Q: What does harmonic transition-state theory on rev-vdW-DF2 give for *Ti(CH$_3$)Cl$_3$ + *SiI$_3$ → *Ti(CH$_3$)Cl$_2$ + *SiClI$_3$ on the mixed Si/Ti-terminated Ti$_5$Si$_3$(0001) surface (remark: this method missed its lab check on barriers; the program warned about an electronic state; an adsorbed state has a lower form, perhaps behind a barrier; a pose with a barely broken bond is lower; only an estimate, as no saddle converged)?
A: The common logarithm of the rate constant of the back reaction in s⁻¹ per site, at 300 °C and unit coverages is 10.3.

Q: What does r²SCAN give for Y on Cu's site in CuAl2 (space group I4/mcm) (rich limits set by the pure elements or spontaneous vacancies, ignoring other compounds) (remark: not checked against measurements)?
A: The dissolution energy of Y from bulk Y (Cu-rich) is 2.54 eV and the dissolution energy of Y from bulk Y (Al-rich) is 2.05 eV.

Q: What does r²SCAN give for an O atom (bonded to 2 In and 2 Zn at 2.03 to 2.24 Å) in amorphous InZnO_x (In/Zn = 1/2) (pristine structure from quench run 5) (remark: such values missed their lab check; a learned potential made the glass)?
A: The C_Q (e²qQ/h) of ¹⁷O is 4.16 MHz and the electric field gradient asymmetry parameter is 0.76.

Q: What does HSE06 on r²SCAN geometries give for a Zn atom (bonded to 5 O; 3.44 Å from the defect) at interstitial H (charge -1; as H on metal; nearest metals Zn at 1.6 Å, In at 2.2 Å, Zn at 2.6 Å, Ga at 2.7 Å and Ga at 3.1 Å) in amorphous indium gallium zinc oxide with an atomic ratio of In:Ga:Zn = 1:3:6 (remark: such values missed their lab check; a learned potential made the glass; usually not the lowest form at this charge; includes a lasting rearrangement of the glass)?
A: The zinc-67 quadrupolar coupling C_Q is 12.5 MHz.

Task: estimate the r²SCAN result for chlorine interstitial at the Lomer edge dislocation in germanium (space group No. 227) (Burgers vector 1/2⟨110⟩, line along ⟨110⟩, glide plane (001), core structure: 5/7 ring, one defect per 16.1 Å of line) (remark: the crystal between the cell's cores is strongly sheared).
Answer: distance between Cl and its closest neighboring atom at the core, charge +1 2.34 angstrom, Löwdin Q(Cl), core site, charge state +1 -0.14 e, lowest-energy site to core center distance (q = +1) 1.6 angstrom and Voronoi excess volume, before segregation, of its most favourable core site at charge +1 11.1 %

Task: estimate the harmonic transition-state theory on rev-vdW-DF2 result for the dissociation of adsorbed BCl$_2$ into adsorbed BCl and Cl on Rh(100) (remark: this method missed its lab check on barriers; no saddle was found on the path).
Answer: log10 k$_{fwd}$ (s⁻¹) at 200 °C 10.8, log10 k$_{fwd}$ (s⁻¹) at 300 °C 11.4, log10 k$_{fwd}$ (s⁻¹) at 400 °C 11.8 and common logarithm of the rate constant of the back reaction in s⁻¹ per site, at 300 °C and unit coverages 0.5

Task: estimate the result of a collision-limit estimate on r²SCAN-D4//PBE0-D3(BJ) for the gas-phase reaction Bi(SiH3)3 → Bi(SiH3)2 + SiH3 (remark: not checked against measurements).
Answer: upper-bound log10 k(p→∞) at 300 °C, with k in s⁻¹ -0.1 and upper-bound log10 k(p→∞) at 400 °C, with k in s⁻¹ 2.7

Q: What does one-shot HSE06 on r²SCAN+rVV10 orbitals and geometries give for a free-standing (001) film of 6 cation layers cut from tetragonal (P42/nmc) HfO2 (indexed on a 3.6 × 3.6 × 5.2 Å cell, with 1 × (O replaced by 2 Cl) on each face per 25 Å² cell) (remark: not checked against measurements; the bare film is only metastable; it may have no barrier to the lower form; only metastable)?
A: The E$_{sub}$ per substitution of 2 Cl for one O on the pristine slab, using HCl and producing H$_2$O (negative when energetically favoured) is 0.055 eV and the IE shift vs. bare film (from bulk E$_v$, avg. of both faces) is 0.94 eV.

Q: What does HSE give for Cr on La's site in hexagonal La2O3 (space group P-3m1) (charge +1, spin 1, about C3v symmetry, nucleus: La with 7 O at 2.33 to 2.69 Å, 3.38 Å from the atom with the most spin, mean of 3 alike) (remark: hardly checked against measurements for such a metal; the isotropic part lacks core polarization)?
A: The ¹³⁹La Fermi contact hyperfine coupling is 19.3 MHz and the b(¹³⁹La) (A∥ = a$_{iso}$ + 2b) is 1.34 MHz.

Task: estimate the harmonic transition-state theory on optB88-vdW//rev-vdW-DF2 result for the reaction AlH2(Me-amd)* → AlH(Me-amd)* + H* on Co(0001) (Me-amd: N,N'-dimethylacetamidinate) (remark: the same calculation in rev-vdW-DF2 missed its lab check on barriers; the barrier may be too low, as DFT didn't follow the whole path).
Answer: log10 k$_{fwd}$ (s⁻¹) at 200 °C 12.1, log10 k$_{fwd}$ (s⁻¹) at 300 °C 12.3, log10 k$_{fwd}$ (s⁻¹) at 400 °C 12.5, common logarithm of the rate constant of the back reaction in s⁻¹ per site, at 300 °C and unit coverages 3.9 and log10 of the reactive sticking probability at 300 °C 0.0

Q: What does HSE give for N on O's site next to Zn on Ga's site in β-Ga2O3 (space group C2/m) (charge +2, spin 1, on the Ga site with 4 O at a mean 1.84 Å and the O site with 3 Ga at a mean 1.91 Å, about C1 symmetry, nucleus: N with 1 O at 1.27 Å and 1 Zn at 2.20 Å, part of the defect and with the most spin) (remark: the ground state is unsure)?
A: The principal component of A(¹⁴N) with the smallest absolute value is -15.0 MHz, the nitrogen-14 hyperfine interaction tensor eigenvalue with the middle absolute value is 40.6 MHz, the largest-magnitude principal component of the nitrogen-14 hyperfine interaction is 44.3 MHz and the core polarisation term of the ¹⁴N isotropic HFCC is -36.7 MHz.

Task: estimate the r²SCAN+rVV10//rev-vdW-DF2 result for CH$_3$CH$_2$I(ad) → CH$_3$CHI(ad) + H(ad) on Cp/Ir(111) (Cp precoverage 1.9 × 10¹⁴ cm⁻²) (lateral cell area: 1.61 nm²) (remark: the same calculation in rev-vdW-DF2 missed its lab check on clean surfaces' barriers; the layer has a lower arrangement that the search missed; any barrier to entering the layer is left out; further bonds break past the saddle).
Answer: transition-state level on the energy profile, with the gas-phase reactant as zero -0.16 eV

Task: estimate the GGA-PBEsol result for the band of the O-H stretch of hydrogen-bonded OH bonded to Ga and In (one mode per cell) at the reacting site after the step O-SiH3* + H2O → O-SiH2(OH)* + H2 (earlier: SiH3(NiPr2) binds at O-H and loses NiPr2 as HNiPr2) on a-InGaZnO$_4$ surface at a coverage of 6.9 OH/nm² (A$_{cell}$ = 1.2 nm²) (remark: not checked against measurements; one small patch, and a learned potential made the glass; the product may have lower forms; rough, from few k-points).
Answer: sum of the two in-plane components of the infrared intensity per cell 2700 km/mol

Task: estimate the rev-vdW-DF2 result for SiHCl$_2$* on Co/Si-terminated CoSi(100) with 1.9 EtCp/nm² (lateral cell area: 1.56 nm²) (remark: this method missed its lab check on clean surfaces).
Answer: reaction energy to form it from the gases HCl, SiH$_4$ and H$_2$ -2.94 eV

Task: estimate the r²SCAN+rVV10 result for ZrO$_2$ in the polar orthorhombic Pca2_1 structure with N substituted on 3.12% and Cl on 3.12% of the anion sites (σ = 0, Zr$_{32}$O$_{60}$N$_2$Cl$_2$ supercell) (remark: not checked against measurements).
Answer: calculated electronic band gap (counting any defect levels) 3.92 eV

Task: estimate the LAK on r²SCAN geometries result for an O atom (bonded to 3 Ga; 2.79 Å from the defect) at an O vacancy (charge 0; the missing O was bonded to 3 Ga and 1 Zn; nearest metals Ga at 1.4 Å, Ga at 1.8 Å, Zn at 2.6 Å, Ga at 2.8 Å and Ga at 3.5 Å) in amorphous GaZnO_x (Ga/Zn = 5/1) (remark: such values missed their lab check; a learned potential made the glass; includes a lasting rearrangement of the glass).
Answer: C_Q (e²qQ/h) of ¹⁷O 5.83 MHz

Q: What does PBEsol on HSE06 geometries give for a complex of O-site Cl and Al-site Ga in sapphire (aluminum(III) oxide) (charge +2, spin 1/2, about C1 symmetry, nucleus: O with 3 Al at 1.87 to 2.04 Å and 1 Ga at 2.11 Å, 2.64 Å from the atom with the most spin)?
A: The Fermi contact hyperfine coupling a$_{iso}$ of ¹⁷O is -2.55 MHz, the ¹⁷O dipolar hyperfine coupling T (A∥ = a$_{iso}$ + 2T) is -6.15 MHz and the N↑ − N↓ in the atom's Voronoi cell is 0.036 electrons.

Q: What does ωB97X-D3(BJ) give for the homogeneous gas-phase protolytic reaction between SiBr4 and (CH3)2NNH2 producing SiBr3NHN(CH3)2 and HBr?
A: The bond length r(Si–Br) (reactant 1, reacting bond) is 2.18 angstrom, the MBO of the reacting Si–Br bond in reactant 1 is 1.26, the Hirshfeld charge q_Si in reactant 1 is 0.25 e, the d(H–N) of the reacting bond in the second reactant is 1.01 angstrom and the MBO(H–N) for the reacting bond in the second reactant is 0.99.

Q: What does r²SCAN give for a Ga atom (with a share of the trapped electrons; neighbours O at 1.85, 1.87 and 1.94 Å; nearest metal Ga at 2.45 Å; 1.4 Å from the defect) at an O vacancy (charge 0; the missing O was bonded to 3 Ga; nearest metals Ga at 1.4 Å, Ga at 1.9 Å, Ga at 2.3 Å, In at 3.4 Å and Ga at 3.7 Å) in amorphous InGaO_x (In/Ga = 1/1) (remark: such values missed their lab check; a learned potential made the glass)?
A: The gallium-71 quadrupolar coupling C_Q is 14.0 MHz and the electric field gradient asymmetry parameter is 0.61.

Task: estimate the harmonic transition-state theory on RPBE//rev-vdW-DF2 result for the reaction Hf(MeCp)2(NH2)* → Hf(MeCp)(NH2)* + (MeCp)* on Hf/N-terminated HfN(100) (remark: only an estimate, as no saddle converged).
Answer: log10 k$_{fwd}$ (s⁻¹) at 200 °C 12.9, log10 k$_{fwd}$ (s⁻¹) at 300 °C 13.0, log10 k$_{fwd}$ (s⁻¹) at 400 °C 13.1 and common logarithm of the rate constant of the back reaction in s⁻¹ per site, at 300 °C and unit coverages 3.9

Q: What does HISS give for a complex of Si-site Hf and Si-site Mg in beta-trisilicon tetranitride (N↑ − N↓ equivalent to 0 μB at q = 0 and 1 μB at q = -1) (remark: a lower electronic state was found; such values missed their lab check)?
A: The photon energy of vertical emission on electron capture at charge 0, if radiative is 1.52 eV and the E$_{abs}$ for hole photoemission to the valence band from q = 0 (vertical) is 5.10 eV.

Task: estimate the DD-r²SCAN result for a complex of antisite Ga on the As sublattice and a H interstitial in cubic gallium monoarsenide (N↑ − N↓ equivalent to 0 μB at q = +1 and 1 μB at q = 0) (remark: the spin is unsure; from an extrapolated curve; such values missed their lab check).
Answer: reorganization energy in charge state +1, from the optimized geometry of charge state 0 0.14 eV and Huang–Rhys factor on the q = +1 potential energy surface, starting from the q = 0 structure 12

Task: estimate the r²SCAN+rVV10 result for wurtzite ZnO with Ca on 25% of the cation sites ((0001) film at -1% biaxial strain, one quasi-random Zn36Ca12O48 cell, uniform polarization reversal through the layered hexagonal structure) (remark: this method missed its lab check; real films switch at far lower fields).
Answer: E$_c$,int from the path's maximum slope, forward direction 43.5 MV/cm and intrinsic E$_c$ from the steepest slope of the path (backward) 40.8 MV/cm

Task: estimate the RPBE result for scandium(III) nitride (space group No. 225) ((110)[1$\bar{1}$0] shear loading, all other σ$_{ij}$ = 0) (remark: past the first instability in r2SCAN).
Answer: τ$_{true}$ at shear strain γ = 28% 18.4 GPa and τ$_{true}$ at shear strain γ = 31.5% 18.0 GPa

Task: estimate the PBEsol on rescaled r²SCAN geometries result for (10$\bar{1}$0) cleavage through a layer of substitutional Sb on N sites in aluminium nitride (space group No. 186) (wurtzite phase, Sb areal density 1.62 nm⁻², i.e. 1 per 4 in-plane primitive cells, no net charge, cleavage between atomic layers separated by 1.79 Å, mixed Al/N termination on each side) (remark: not checked against measurements).
Answer: W$_{sep}$(with Sb) − W$_{sep}$(pure) per Sb atom for rigid cleavage -3.35 eV, maximum traction under rigid separation (estimated at the r2SCAN peak-traction opening) 37.3 GPa and relative change in maximum cleavage stress with respect to the pristine crystal, estimated at the separation where the r²SCAN traction peaks -11.4 %

Task: estimate the PBEsol on r²SCAN geometries result for Ni-site Mg in trinickel silicide (space group No. 221) (Δμ$_i$ ≤ 0 and vacancy E$_f$ ≥ 0 as the only bounds on the rich limits, no limits from other compounds) (remark: not checked against measurements).
Answer: dissolution energy of Mg from bulk Mg (Ni-rich) 0.94 eV and dissolution energy of Mg from bulk Mg (Si-rich) 0.24 eV

Q: What does HSE give for WS$_2$ (2H, freestanding monolayer, 4% biaxial tension) with P in place of one S atom (remark: such sites, shapes and spins missed their lab check)?
A: The net spin magnetic moment (q = 0) is 1 μ_B, the d(P–W) to the nearest neighbour at q = 0 is 2.43 angstrom, the Bader partial charge on the P atom, cell charge 0 is -0.56 e, the net spin magnetic moment (q = -1) is 0.0 μ_B, the d(P–W) to the nearest neighbour at q = -1 is 2.47 angstrom and the Bader partial charge on the P atom, cell charge -1 is -0.58 e.

Task: estimate the r²SCAN on r²SCAN+rVV10 geometries result for the reaction Si-O + NH3 → Si-NH2 + H-O of one molecule with one Si-O bond in amorphous Zn2SiO4 (at one 1.65 Å bond picked for a low product, with the attacked Si bonded to 4 O, and the leaving O to 1 Si and 2 Zn at angles of 119° and 123° to the bond) (remark: the same calculation in r2SCAN+rVV10 missed its lab check on reaction energies; a learned potential made the glass; other bonds change too; the search is unsure in glasses with a metal).
Answer: reaction energy ΔE referenced to the isolated molecule and the bare glass, negative if favorable -0.07 eV

Task: estimate the GGA-PBEsol result for tetragonal Hf$_{0.5}$Zr$_{0.5}$O$_2$:Ge,Ce (P42/nmc, 3.12% Ge and 3.12% Ce relative to all cations) (zero stress, one Hf$_{15}$Zr$_{15}$GeCeO$_{64}$ special quasirandom structure (SQS)) (remark: not checked against measurements).
Answer: calculated electronic band gap (counting any defect levels) 2.38 eV

Task: estimate the PBEsol on HSE06 geometries result for a complex of Ga-site Ca and Ga-site Mg in wurtzite gallium mononitride (space group No. 186) (charge 0, spin 1, about C1 symmetry, nucleus: Ca with 4 N at 2.19 to 2.27 Å, part of the defect, 2.23 Å from the atom with the most spin).
Answer: ⁴³Ca nuclear quadrupole coupling constant -1.94 MHz and N↑ − N↓ in the atom's Voronoi cell 0.064 electrons

Q: What does HSE06 at r²SCAN's lattice give for a complex of P-site C and P-site C in cubic indium monophosphide (space group No. 216) (charge +2, Cs symmetry, local vibrational mode: the 2nd highest of 5, in a phonon gap) (remark: its lab check passed, but had no case like this)?
A: The harmonic mode frequency ω (64-site supercell, Brillouin zone sampled at one point) is 257 cm^-1.

Q: What does rev-vdW-DF2 give for the band of the Mo-F stretch of F bonded to Mo and Ru (the higher in wavenumber of 2 such; one mode per cell) at the reacting site after the step MoF6 → MoF5* + F* on clean Ru(0001) (A$_{cell}$ = 1.0 nm²) (remark: such values missed their lab check in r2SCAN+rVV10; the product may have lower forms)?
A: The ω$_{harm}$ is 488 cm^-1.